rutile HfO2 [P42/mnm] / DFT (PBEsol) / formation energy per atom -3.63 eV atom⁻¹; vs observed: HfO2 (phase not stated): formation enthalpy -3.85 eV/atom
orthorhombic Nb2GaScO8 [No. 21] / PET-OMat-S (machine-learned potential) / lowest optical phonon frequency at Γ (imaginary shown as negative) -90.79 1/cm